DFT results

- Co3 Ge2 (P-6m2): r2SCAN absorption cross section per unit volume of a small sphere in water from 400 to 700 nm 14 μm²/μm³, absorption cross section per unit volume of a small sphere in water from 700 to 1350 nm 4.9 μm²/μm³
- ordered Mn2Ge0.5Si0.5C (P-6m2): r2SCAN dNN(Mn–C) 1.98 angstrom, dNN(Mn–Si) 2.51 angstrom, dNN(Mn–Ge) 2.58 angstrom
- NaMgHSe (R-3m): r2SCAN shifted to the HSE06 gap refractive index perpendicular to the c axis at 589 nm 2.01, refractive index along the c axis at 589 nm 1.96
- CsRbSiTeSe2 (C2/m): r2SCAN+rVV10 effective mass of holes in the b direction 1.0 m_e, valence-band hole effective mass at an angle of 13° to the reciprocal axis c* 1.2 m_e, effective mass of holes at 13° to the a-axis 2.8 m_e
- C24H26N4O4 (P-1): r2SCAN+rVV10 shifted to the HSE06 gap calculated onset–gap separation (E_onset − E_gap) 0.03 eV, threshold energy for direct absorption of 10 per micrometer 3.34 eV, linear absorption coefficient (direct transitions, 589 nm) 0.00 per μm, ideal PCE at 0.5 μm absorber thickness (direct transitions only) 1.2 %
- Ca4 Ga3 Ir1 (Pmm2): r2SCAN dNN(Ir–Ga) 2.45 angstrom, dNN(Ga–Ga) 2.58 angstrom, dNN(Ca–Ir) 2.96 angstrom, dNN(Ca–Ga) 3.06 angstrom
- Ga1 Mg2 Ti1 (P4/mmm): r2SCAN mean atomic volume 18.0 Å3/atom
- H8 Mg2 Na1 Rh1 (P-3m1): r2SCAN dNN(Rh–H) 1.64 angstrom, dNN(Mg–H) 1.78 angstrom, dNN(Na–H) 2.71 angstrom
- C1 Cl2 O1 S1 (P21/c): HSE06 calculated smallest direct gap 4.38 eV, bandgap calculated with spin–orbit coupling (SOC) 4.30 eV
- Br1 Cl1 Cu1 (Cmc21): r2SCAN+rVV10 total magnetic moment per atom 0.00 μB per atom
- Ba3 In3 Rh2 (Cmcm): r2SCAN R at λ = 450 nm 52 %, R at λ = 550 nm 53 %, R at λ = 633 nm 56 %, R at λ = 650 nm 56 %
- Fe2PtAl (P4/mmm): r2SCAN N(EF) with SOC 0.58 per eV per atom, atomisation energy per atom including spin-orbit effects 4.95 eV atom⁻¹
- Cu1 Hf1 S5 Sr2 (Cmc21): r2SCAN shear modulus of elasticity 28.0 GPa, modulus of elasticity 71.7 GPa, Poisson coefficient 0.28, crystallographic density Dx 4.79 g/cm³, hydrostatic bulk modulus 52.9 GPa, universal elastic anisotropy index 0.57
- F7 K1 Pd1 Zr1 (Pnna): r2SCAN total magnetic moment per atom 0.00 μB per atom
- Ba5 P8 (C2/m): r2SCAN+rVV10 effective mass of electrons 0.60 m_e
- Au3 Ba2 Bi4 Mg1 (P-4m2): r2SCAN+rVV10 mean Bader atomic volume of barium 28.9 Å³, mean Bader atomic volume of magnesium 8.2 Å³, mean Bader atomic volume of gold 29.1 Å³, mean Bader atomic volume of bismuth 34.1 Å³
- Co1 Ni3 Si2 (Ibam): r2SCAN unscreened free-carrier plasma energy ħω_p 3.37 eV, minimum unscreened plasma energy over polarizations 3.21 eV, ħω of the lowest plasmon 19.43 eV, solar absorptance αs (opaque) 45 %, luminous transmittance T_lum for a 10 nm thin film 22 %, hyperbolic spectral bandwidth Δ(ħω) 0.00 eV
- Rh2 S6 Ta9 (P-62m): r2SCAN B0 137 GPa
- Au1 Ga3 Nb12 (Pmmm): r2SCAN bulk resistivity times mean free path along the axis where the product is largest 15.7 ×10⁻¹⁶ Ω m², degree of transport spin polarisation -5 %
- Fe1 Mg2 Nb1 O6 (R3): r2SCAN+U mean net atomic charge of Mg from Bader analysis 1.76 e, mean net atomic charge of Fe from Bader analysis 1.93 e, mean net atomic charge of Nb from Bader analysis 2.85 e, mean net atomic charge of O from Bader analysis -1.38 e
- YMnRuP2 (I-4m2): r2SCAN Y 4d orbital occupancy per atom 2.3, normalized first moment of the occupied Y 4d projected density of states about EF -3.62 eV, Mn 3d orbital occupancy per atom 5.8, normalized first moment of the occupied Mn 3d projected density of states about EF -3.19 eV, Ru 4d orbital occupancy per atom 7.5, normalized first moment of the occupied Ru 4d projected density of states about EF -3.27 eV
- La3 Ni3 Ru1 (C2/m): r2SCAN formation energy from the elements -0.21 eV atom⁻¹
- Cr1 La2 O2 Se2 (P-1): r2SCAN magnitude of the Cr quadrupole coupling constant 7.80 MHz, highest Cr NQR frequency 3.95 MHz, principal EFG component Vzz at the O site 2.46 ×10²¹ V/m², (Vxx − Vyy)/Vzz at the O site 0.38, magnitude of the O quadrupole coupling constant 1.52 MHz, highest O NQR frequency 0.445 MHz
- K2CeNp2S6 (C2/m): r2SCAN+rVV10 conduction-band density-of-states effective mass 2.7 m_e, effective density of states in the conduction band at 300 K 1.1e+20 cm⁻³, splitting between the lowest CB and the next like-spin CB 0.04 eV, ΔE from CBM to opposite-spin CBM 0.77 eV, mh 7.5 m_e, m*_DOS,h 8.5 m_e